Computed values

Within r2SCAN+rVV10, zircon-type ZrSiO$_4$ is found to have an electron DOS mass of 10.82 mₑ, a density of states effective mass of holes m$_{dh}$ of 3.41 mₑ, a smallest splitting between the lowest and next conduction bands near the conduction band minimum of 0.00 eV, a m*$_e$ along the lightest axis of 2.36 mₑ, a largest principal value of the conduction-band effective mass tensor of 11.04 mₑ and an abs(E$_c$↑ − E$_c$↓) of 0.00 eV.
tetragonal TiIr$_2$ (No. 141) was studied in DFT (r2SCAN), where its degree of current spin polarization (negative when minority-spin dominated) equals 0.00 %, its minimum directional plasma frequency equals 2.82 eV, its highest Drude plasma frequency along any direction equals 5.31 eV, its ρλ figure of merit equals 10.8 10⁻¹⁶ Ω m², its resistivity times electron mean free path along the axis where the product is smallest equals 8.2 10⁻¹⁶ Ω m² and its resistivity times electron mean free path along the axis where the product is largest equals 29.4 10⁻¹⁶ Ω m².
Within r2SCAN+rVV10, a (110) slab of chalcopyrite copper gallium ditelluride is found to have an electron affinity E$_{ea}$ calculated with a semilocal XC functional of 3.78 eV and an E$_{vac}$ − E$_{VBM}$ (semilocal DFT) of 4.74 eV.
Within DFT (r2SCAN), a (30$\bar{3}$1) slab of hexagonal YAu$_4$Zn$_6$ (No. 187) is found to have a surface energy γ of 1.01 J m⁻².